With r2SCAN+rVV10 and r2SCAN, we obtain for Ba2Ca2SbAsO (I4mm) a maximum longitudinal piezoelectric stress coefficient of 0.33 C/m², a maximum longitudinal piezoelectric strain coefficient of 5.2 pC/N, a maximum shear piezoelectric response d_shear of 5.7 pC/N, a hydrostatic d coefficient magnitude of 0.7 pC/N, a piezoelectric voltage constant g_33 maximized over crystal orientation of 29.9 mV m/N and a (k_t²)_max of 0.8 %. Calculations on C6H16Cl2N2O3 (P21, #4) with r2SCAN+rVV10 and r2SCAN yield a maximum longitudinal piezoelectric stress coefficient of 0.08 C/m², a (k_t²)_max of 0.4 %, a largest effective e_31 of a substrate-clamped film of 0.18 C/m² and a maximum piezoelectric energy-harvesting figure of merit (FOM) of 0.8 GPa.